Crystal	Space group	Method	Remark	Highest Γ-point phonon frequency [cm-1]
Cs2Na2SeTe	P4mm	r2SCAN	without LO-TO splitting	180